DFT results

compound & symmetry & system & theory & remark & result \\
\hline
Co_n cluster (n = 2) on silylated α-cristobalite SiO$_2$(101) (OSiMe3 coverage 2.4 nm⁻², OH coverage 2.4 nm⁻²) & - & lowest-energy geometry found, no chemical reaction with the support & r²SCAN+rVV10 & this method missed its lab check; an atom lies within the surface; rests on an intact structure that is metastable against reacting with the surface & cluster binding energy per atom with respect to atoms in vacuum (> 0 if bound) 1.74 eV \\
the reaction CH2NH* → CHNH* + H* on Al-terminated NiAl(100) & - & - & r²SCAN+rVV10//rev-vdW-DF2 & not checked against measurements & energy of reaction with all species adsorbed separately -0.23 eV \\
outward diffusion of B at the Cu(100) surface & - & 1.7 B atoms/nm², from its most stable site up to 2.15 Å deep to that on the surface & r²SCAN+rVV10 on rescaled rev-vdW-DF2 geometries & not checked against measurements; a host atom moved far off its site; metastable, as a structure with a displaced host atom lies lower & overall energy barrier without zero-point correction 0.16 eV \\
amorphous oxide of In and Zn in the atomic ratio 1:5 & - & O atom (neighbours Zn at 1.91 Å (which has 4 O), Zn at 1.92 Å (4 O), Zn at 1.95 Å (4 O), Zn at 2.49 Å (5 O); 2.72 Å from the defect) at interstitial H (charge -1; as H on metal; nearest metals Zn at 1.6 Å, Zn at 1.9 Å, Zn at 2.1 Å, Zn at 3.0 Å and Zn at 3.1 Å) & LAK on r²SCAN geometries & such values missed their lab check; a learned potential made the glass; usually not the lowest form at this charge & C_Q (e²qQ/h) of ¹⁷O -3.66 MHz; electric field gradient asymmetry parameter 0.67 \\
SiFN(CH$_3$)$_2$* → SiN(CH$_3$)$_2$* + F* on Si-terminated HfSi(210) (b < c < a) & - & - & harmonic transition-state theory on optB88-vdW//rev-vdW-DF2 & the same calculation in rev-vdW-DF2 missed its lab check on barriers & base-10 logarithm of the forward reaction rate constant in s⁻¹ at 200 °C 7.5; base-10 logarithm of the forward reaction rate constant in s⁻¹ at 300 °C 8.5; base-10 logarithm of the forward reaction rate constant in s⁻¹ at 400 °C 9.2; log10 of the reverse rate constant in s⁻¹ at 300 °C, per site at unit coverages 6.5 \\
SrZrO$_3$ perovskite with 1 Zn on Zr sites and 1 oxygen vacancy per 8 f.u. & - & most stable configuration found, fully relaxed, P1 symmetry, pseudocubic a ≤ b ≤ c & PBEsol on r²SCAN+rVV10 geometries & not checked against measurements & site-averaged aa component of the Sr Born effective charge tensor 2.53 e; bb component of the Born effective charge tensor averaged over Sr sites 2.45 e; site-averaged BEC of Sr along c 2.50 e; site-averaged aa component of the Zr Born effective charge tensor 5.51 e; bb component of the Born effective charge tensor averaged over Zr sites 5.73 e; site-averaged BEC of Zr along c 5.71 e \\
Al vacancy near the Si$_3$N$_4$/Al$_{0.25}$Ga$_{0.75}$N interface, polar faces of Al$_{0.25}$Ga$_{0.75}$N & - & 3.9 Å into Al$_{0.25}$Ga$_{0.75}$N from interface 2, N-polarity (000-1) face of Al$_{0.25}$Ga$_{0.75}$N touching Si$_3$N$_4$, 4 bonds to N & HSE06 & one site in one model; a nearby site is lower; a lower state of another sort isn't counted; the defect moves or rebonds away from this site; not converged with the cell's size; this method missed its lab check & thermodynamic charge transition level ε(-2/-3) referenced to the Al$_{0.25}$Ga$_{0.75}$N valence band maximum 2.37 eV; thermodynamic transition level (-2/-3), energy below the conduction band edge of Al$_{0.25}$Ga$_{0.75}$N 1.35 eV; E(-2/-3) − E$_V$, with E$_V$ of amorphous Si$_3$N$_4$ 1.94 eV; E$_c$ − E(-2/-3), amorphous Si$_3$N$_4$ 2.50 eV \\
monoclinic HfO$_2$ & - & N$_{\mathrm{O}}$-Sc$_{\mathrm{Hf}}$ pair, lowest-energy configuration for each charge state & HSE06 & the pair may not be bound; not checked against measurements & minimum principal component of the elastic dipole tensor, charge state -2, Fermi level at the valence band maximum (positive for expansion) 0.9 eV; middle of the three eigenvalues of the elastic dipole P, charge state q = -2, Fermi level pinned at the VBM, P > 0 for expansion 1.3 eV; P$_{max}$(q = -2, E$_F$ = E$_{VBM}$), largest eigenvalue of the elastic dipole tensor (positive = expansion) 10.5 eV \\
cubic Y$_2$O$_3$ & - & H$_{\mathrm{i}}$, total spin moment of 1 μB in the 0 charge state and 0 μB in the -1 charge state, with a metastable structure in the 0 charge state & DD-r²SCAN & one charge is never the lowest (negative U) & (0/-1) level relative to the valence band maximum 2.50 eV; (0/-1) level's depth below the conduction band minimum 4.32 eV \\
wurtzite AlN & P63mc & Sb on N's site, charge +3, spin 3/2, about C3v symmetry, nucleus: Al with 3 N at 1.82 to 1.83 Å and 1 Sb at 2.55 Å, 2.55 Å from the atom with the most spin, mean of 3 alike & r²SCAN on HSE06 geometries & the ground state is unsure & ²⁷Al quadrupolar coupling constant 21.0 MHz; spin-up minus spin-down electron count in the atom's Voronoi cell 0.113 electrons \\
bare Si(111) reconstructed 2×2 with adatoms and rest atoms & - & surface Si atom (bonded to 4 Si, and to O of the adsorbate; level with the adsorbate-free surface's top heavy atom) beside intact adsorbed EtOH, θ = 0.65 nm⁻² & PBEsol ΔSCF on r²SCAN+rVV10 geometries & the real surface's full reconstruction is left out & Si 2p3/2 binding energy (referenced to the vacuum level of the adsorbate-free surface, calibrated to one measured line) 105.26 eV; ΔBE(Si 2p3/2) vs. the substrate peak 1.04 eV \\
amorphous oxide of In and Ga in the atomic ratio 2:1 & - & O atom (bonded to 2 In and 1 Ga; 3.50 Å from the defect) at an O vacancy holding two H (charge 0; as two H on metals; the missing O was bonded to 4 In; nearest metals In at 2.2 Å, In at 2.2 Å, In at 2.3 Å, In at 2.4 Å and Ga at 3.7 Å) & HSE06 on r²SCAN geometries & such values missed their lab check; a learned potential made the glass & C_Q (e²qQ/h) of ¹⁷O 5.85 MHz \\